DFT results

## RhBi3 [Pnma], (001) surface, slab: large
the study of adsorption in BEEF-vdW (on RPBE's structures) results
standard deviation σ_BEEF of the binding energy of adsorbed OH: 0.23 eV
standard deviation σ_BEEF of the binding energy of adsorbed OOH: 0.35 eV
BEEF-vdW ensemble standard deviation of E_ads(OH) − E_ads(OOH): 0.18 eV

## FeAl₆ [Cmcm, no. 63], (111) facet
the study of adsorption in BEEF-vdW (on RPBE's structures) results
standard deviation σ_BEEF of the binding energy of adsorbed OH: 0.28 eV
BEEF-vdW error estimate for E_ads(Cl): 0.18 eV
BEEF-vdW ensemble spread of the difference between the Cl* and OH* binding energies: 0.12 eV